* O vacancy decorated with 2 H atoms near the amorphous Al2O3/amorphous SiO2 interface, 2.6 Å into the amorphous Al2O3 from interface 1: r²SCAN (remark: one site in one model; the passivant doesn't stay bonded at the defect; includes a wider rearrangement of the stack; not checked against measurements) energy required to remove 2 H as free atoms, with EF at the mid-gap of amorphous Al2O3 5.61 eV